First-principles data

transition-state theory on r²SCAN+rVV10 (no better than guessing on published processes) predicts that the initial uptake of MoCl5 after the inhibitor bis(dimethylamino)dimethylsilane (100 Pa; a full layer wherever it stays) on bare W(110) against amorphous Si3N4 having 4.3 NH2 and 4.3 NH sites per nm² (precursor pressure of 10 Pa) (remark: this method missed its lab check on sticking probabilities; first steps on ideal surfaces, not a film's selectivity; one patch of a glass that a learned potential made; the slab has a lower form; this approach missed its lab check on selectivity; uptake on Si3N4 may be too high; uptake on W(110) may be too high) has a log10 of the uptake selectivity for W(110) over Si3N4 (ratio of rates) at 250 °C of 0.0 and a log10 of the uptake selectivity for W(110) over Si3N4 (ratio of rates) at 400 °C of 0.1.